Simulation summary

crystal	functional	energy relative to the starting structure [eV]
Si: silicon with 3 B, 1 N and 1 H added, and 3 Si removed, in charge state −2, structure fc4e86	r²SCAN	-1.90